wurtzite AlN, Sr substitutional on Al (Sr_{Al}), spin-polarized, total moment 1 μB at charge state 0 and 0 μB at charge state -1 by r2SCAN + one-dimensional multiphonon theory with HSE06 coupling (remark: from an extrapolated curve; depends on where the coupling is taken; such values missed their lab check badly, and real capture can be far faster) -> direct multiphonon hole capture cross-section at 300 K, charge state -1 2.5e-14 cm²
monoclinic Ga2O3, As substitutional on Ga (As_{Ga}), Ga site in a shell of 4 O, mean radius 1.84 Å, charge states +2 and +1 with net moments of 0 μB and 1 μB respectively by DD-r2SCAN + one-dimensional multiphonon theory with HSE06 coupling (remark: one charge is never the lowest (negative U); from an extrapolated curve; other routes probably dominate; such values missed their lab check badly, and real capture can be far faster) -> direct MPE electron capture cross section at 300 K (initial charge +2) 9.9e-14 cm²
wurtzite GaN [P63mc], F on N's site next to Sc on Ga's site, net spin 1 μB at charge +1 and 0 μB at charge 0 by HISS + one-dimensional multiphonon theory with HSE06 coupling (remark: one charge is never the lowest (negative U); it has rearranged away from the named sites; near or past the s-wave limit, so it only shows fast capture; such values missed their lab check badly, and real capture can be far faster) -> direct MPE electron capture cross section at 300 K (initial charge +1) 1e-12 cm²
diamond cubic Si, O in an interstitial position next to an In substitutional (O_{i}–In_{Si}), spin-polarized, total moment 1 μB at charge state 0 and 0 μB at charge state -1 by DD-r2SCAN + one-dimensional multiphonon theory with HSE06 coupling (remark: the pair isn't bound at some charges; one vibration describes it poorly; from an extrapolated curve; near or past the s-wave limit, so it only shows fast capture; such values missed their lab check badly, and real capture can be far faster) -> direct multiphonon hole capture cross-section at 300 K, charge state -1 1.1e-13 cm²
Hf1 O2 [Pca2_1], N substitutional on O (N_{O}), on O bonded to 3 Hf at 2.10 Å on average, magnetization 1 μB per cell at charge 0 and 0 μB per cell at charge -1, not the lowest-energy form at charge -1 by HISS + one-dimensional multiphonon theory with HSE06 coupling (remark: other routes probably dominate; such values missed their lab check badly, and real capture can be far faster) -> direct multiphonon hole capture cross-section at 300 K, charge state -1 2.1e-19 cm²
cubic In2O3, Co substitutional on In (Co_{In}), on In bonded to 6 O at 2.18 Å on average, magnetization 1 μB per cell at charge +1 and 2 μB per cell at charge 0, not the lowest-energy form at charge 0 by r2SCAN + one-dimensional multiphonon theory with HSE06 coupling (remark: a lower electronic state was found; other routes probably dominate; depends on where the coupling is taken; such values missed their lab check badly, and real capture can be far faster) -> direct MPE electron capture cross section at 300 K (initial charge +1) 1.6e-15 cm²
Hf1 O4 Zr1 [Pc], Fe substitutional on Hf (Fe_{Hf}), μ_tot(q = +2) = 4 μB, μ_tot(q = +1) = 5 μB, q = +2 in a metastable atomic configuration by HISS + one-dimensional multiphonon theory with HSE06 coupling (remark: the same atoms are lower as another defect; may be a broken-symmetry spin state; the spin is unsure; the host also self-traps holes; such values missed their lab check badly, and real capture can be far faster) -> direct multiphonon hole capture cross-section at 300 K, charge state +1 1.9e-16 cm²
β-Si3N4 [P63/m], C on N's site next to interstitial H, on the N site with 3 Si neighbours at a mean 1.73 Å, net spin 0 μB at charge +2 and 1 μB at charge +1, in a metastable form at charge +1 by HSE06 + one-dimensional multiphonon theory (remark: a lower electronic state was found; one charge is never the lowest (negative U); the pair isn't bound at some charges; one vibration describes it poorly; other routes probably dominate; such values missed their lab check badly, and real capture can be far faster) -> direct MPE electron capture cross section at 300 K (initial charge +2) 1.1e-21 cm², direct MPE electron capture cross section at 150 K (initial charge +2) 1.6e-21 cm², direct MPE electron capture cross section at 450 K (initial charge +2) 1.5e-21 cm², nonradiative electron capture coefficient at 300 K, direct multiphonon emission, for a center initially in charge state +2 1.6e-14 cm³/s, E_a of the electron capture cross section around 300 K, defect initially in charge state +2 0.00 eV
4H-SiC, N in an interstitial position next to a N substitutional on C (N_{i}–N_{C}), C(h) site, total magnetization 1 μ_B (q = +1) and 0 μ_B (q = 0), metastable structure at q = +1 by r2SCAN + one-dimensional multiphonon theory with HSE06 coupling (remark: one charge would lose its carrier to a band; the carrier changes its orbital on the way; from an extrapolated curve; such values missed their lab check badly, and real capture can be far faster) -> direct multiphonon hole capture cross-section at 300 K, charge state 0 7.2e-18 cm²
wurtzite ZnO [P6_3mc], Zn monovacancy next to a N substitutional on O (V_{Zn}–N_{O}), μ_tot(q = +1) = 2 μB, μ_tot(q = 0) = 1 μB, q = +1 in a metastable atomic configuration by r2SCAN + one-dimensional multiphonon theory with HSE06 coupling (remark: one charge is never the lowest (negative U); from an extrapolated curve; other routes probably dominate; such values missed their lab check badly, and real capture can be far faster) -> direct MPE electron capture cross section at 300 K (initial charge +1) 2.1e-19 cm²
rutile (TiO2), Rh substitutional on Ti (Rh_{Ti}), spin-polarized, total moment 1 μB at charge state 0 and 0 μB at charge state -1 by r2SCAN + one-dimensional multiphonon theory with HSE06 coupling (remark: depends on the cell's size; other routes probably dominate; such values missed their lab check badly, and real capture can be far faster) -> direct MPE electron capture cross section at 300 K (initial charge 0) 3.8e-22 cm²
α-quartz SiO2 [P3_221], H in an interstitial position next to a P substitutional on Si (H_{i}–P_{Si}), μ_tot(q = -1) = 1 μB, μ_tot(q = -2) = 0 μB, q = -1 in a metastable atomic configuration by HISS + one-dimensional multiphonon theory with HSE06 coupling (remark: one charge is never the lowest (negative U); the pair isn't bound at some charges; the repulsion is overstated; such values missed their lab check badly, and real capture can be far faster) -> direct MPE electron capture cross section at 300 K (initial charge -1) 7.3e-24 cm²
α-Al2O3 [R-3c], interstitial Fe, net spin 1 μB at charge -1 and 2 μB at charge -2 by DD-r2SCAN + one-dimensional multiphonon theory with HSE06 coupling (remark: one charge is never the lowest (negative U); the spin is unsure; a lower electronic state was found; the carrier changes its orbital on the way; one vibration describes it poorly; from an extrapolated curve; such values missed their lab check badly, and real capture can be far faster) -> direct MPE electron capture cross section at 300 K (initial charge -1) 4.6e-17 cm²
zinc-blende GaP, Ge substitutional on P (Ge_{P}), spin-polarized, total moment 1 μB at charge state 0 and 0 μB at charge state -1 by HSE06 + one-dimensional multiphonon theory (remark: from an extrapolated curve; near or past the s-wave limit, so it only shows fast capture; such values missed their lab check badly, and real capture can be far faster) -> direct multiphonon hole capture cross-section at 300 K, charge state -1 4.8e-13 cm², direct multiphonon hole capture cross-section at 150 K, charge state -1 7e-13 cm², direct multiphonon hole capture cross-section at 450 K, charge state -1 3.8e-13 cm², nonradiative hole capture coefficient at 300 K, direct multiphonon emission, for a centre initially in charge state -1 6.9e-06 cm³/s, thermal activation energy of σ_p near 300 K, hole capture by the defect in charge state -1 -0.01 eV
cubic diamond (C), B-vacancy complex (V_{C}–B_{C}), spin-polarized, total moment 1 μB at charge state -2 and 0 μB at charge state -3 by DD-r2SCAN + one-dimensional multiphonon theory with HSE06 coupling (remark: the pair isn't bound at some charges; an unsure charge correction; the repulsion is overstated; such values missed their lab check badly, and real capture can be far faster) -> direct MPE electron capture cross section at 300 K (initial charge -2) 1.3e-21 cm²
rutile SnO2, Rh substitutional on Sn (Rh_{Sn}), spin-polarized, total moment 2 μB at charge state +1 and 1 μB at charge state 0 by DD-r2SCAN + one-dimensional multiphonon theory with HSE06 coupling (remark: other routes probably dominate; depends on where the coupling is taken; such values missed their lab check badly, and real capture can be far faster) -> direct multiphonon hole capture cross-section at 300 K, charge state 0 1.3e-21 cm²
BN [F-43m], Mn on B's site, net spin 1 μB at charge +1 and 2 μB at charge 0, in a metastable form at charge 0 by DD-r2SCAN + one-dimensional multiphonon theory with HSE06 coupling (remark: a lower electronic state was found; a real capture probably passes through an excited state; other routes probably dominate; such values missed their lab check badly, and real capture can be far faster) -> direct multiphonon hole capture cross-section at 300 K, charge state 0 6.8e-22 cm²
Ga1 In1 O4 Zn1 [P2/m], Zn-on-Ga antisite defect next to a N substitutional on O (Zn_{Ga}–N_{O}), cation-ordered structure, O site coordinated by 2 Ga + 2 Zn, average distance 1.99 Å, total magnetic moment 2 μB for q = 0 and 1 μB for q = -1, metastable configuration for q = -1 by HSE06 + one-dimensional multiphonon theory (remark: one charge is never the lowest (negative U); the pair isn't bound at some charges; other routes probably dominate; depends on where the coupling is taken; such values missed their lab check badly, and real capture can be far faster) -> direct MPE electron capture cross section at 300 K (initial charge 0) 3.1e-20 cm², direct MPE electron capture cross section at 150 K (initial charge 0) 9.6e-21 cm², direct MPE electron capture cross section at 450 K (initial charge 0) 8.5e-20 cm², nonradiative electron capture coefficient at 300 K, direct multiphonon emission, for a center initially in charge state 0 7.3e-13 cm³/s, E_a of the electron capture cross section around 300 K, defect initially in charge state 0 0.06 eV
alpha-quartz GeO2 [P3_121], Y substitutional on Ge (Y_{Ge}), spin-polarized, total moment 1 μB at charge state 0 and 0 μB at charge state -1 by DD-r2SCAN + one-dimensional multiphonon theory with HSE06 coupling (remark: the same atoms are lower as another defect; one vibration describes it poorly; from an extrapolated curve; other routes probably dominate; such values missed their lab check badly, and real capture can be far faster) -> direct multiphonon hole capture cross-section at 300 K, charge state -1 4.3e-20 cm²
zinc-blende SiGe, Ge monovacancy next to a C substitutional on Si (V_{Ge}–C_{Si}), chemically ordered alloy, total spin moment of 1 μ_B in the -1 charge state and 0 μ_B in the -2 charge state by r2SCAN + one-dimensional multiphonon theory with HSE06 coupling (remark: the same atoms are lower as another defect; such values missed their lab check badly, and real capture can be far faster) -> direct MPE electron capture cross section at 300 K (initial charge -1) 4.6e-16 cm²
zinc-blende GaAs, Fe in an interstitial position (Fe_{i}), μ_tot(q = +2) = 4 μB, μ_tot(q = +1) = 3 μB, q = +1 in a metastable atomic configuration by DD-r2SCAN + one-dimensional multiphonon theory with HSE06 coupling (remark: from an extrapolated curve; such values missed their lab check badly, and real capture can be far faster) -> direct multiphonon hole capture cross-section at 300 K, charge state +1 4.5e-17 cm²
MgO [Fm-3m], Co on Mg's site, net spin 1 μB at charge +2 and 0 μB at charge +1 by HSE06 + one-dimensional multiphonon theory (remark: the spin is unsure; other routes probably dominate; such values missed their lab check badly, and real capture can be far faster) -> direct multiphonon hole capture cross-section at 300 K, charge state +1 6.4e-24 cm², direct multiphonon hole capture cross-section at 450 K, charge state +1 1.8e-23 cm², nonradiative hole capture coefficient at 300 K, direct multiphonon emission, for a centre initially in charge state +1 5e-17 cm³/s, thermal activation energy of σ_p near 300 K, hole capture by the defect in charge state +1 0.07 eV
m-ZrO2, Ir substitutional on Zr (Ir_{Zr}), spin-polarized, total moment 1 μB at charge state 0 and 0 μB at charge state -1 by r2SCAN + one-dimensional multiphonon theory with HSE06 coupling (remark: the host also self-traps holes; from an extrapolated curve; other routes probably dominate; such values missed their lab check badly, and real capture can be far faster) -> direct multiphonon hole capture cross-section at 300 K, charge state -1 7.5e-20 cm²
tetragonal SrTiO3 [I4/mcm], Os on Ti's site, net spin 0 μB at charge +4 and 1 μB at charge +3 by HSE06 + one-dimensional multiphonon theory (remark: depends on the cell's size; may include a distortion of the host itself; from an extrapolated curve; other routes probably dominate; such values missed their lab check badly, and real capture can be far faster) -> direct MPE electron capture cross section at 300 K (initial charge +4) 3.5e-24 cm², direct MPE electron capture cross section at 150 K (initial charge +4) 1e-24 cm², direct MPE electron capture cross section at 450 K (initial charge +4) 2.3e-23 cm², nonradiative electron capture coefficient at 300 K, direct multiphonon emission, for a center initially in charge state +4 4.1e-17 cm³/s, E_a of the electron capture cross section around 300 K, defect initially in charge state +4 0.09 eV
hexagonal La2O3 [P-3m1], Ti on La's site, net spin 0 μB at charge -1 and 1 μB at charge -2 by r2SCAN + one-dimensional multiphonon theory with HSE06 coupling (remark: the spin is unsure; a lower electronic state was found; from an extrapolated curve; such values missed their lab check badly, and real capture can be far faster) -> direct MPE electron capture cross section at 300 K (initial charge -1) 3.4e-19 cm²
cubic Sc2O3 [Ia-3], Mg on Sc's site, on the Sc site with 6 O neighbours at a mean 2.12 Å, net spin 1 μB at charge 0 and 0 μB at charge -1, in a metastable form at charge -1 by HSE06 + one-dimensional multiphonon theory (remark: the same atoms are lower as another defect; from an extrapolated curve; near or past the s-wave limit, so it only shows fast capture; such values missed their lab check badly, and real capture can be far faster) -> direct multiphonon hole capture cross-section at 300 K, charge state -1 1.7e-13 cm², direct multiphonon hole capture cross-section at 150 K, charge state -1 3.6e-13 cm², direct multiphonon hole capture cross-section at 450 K, charge state -1 1.1e-13 cm², nonradiative hole capture coefficient at 300 K, direct multiphonon emission, for a centre initially in charge state -1 7.6e-07 cm³/s, thermal activation energy of σ_p near 300 K, hole capture by the defect in charge state -1 -0.03 eV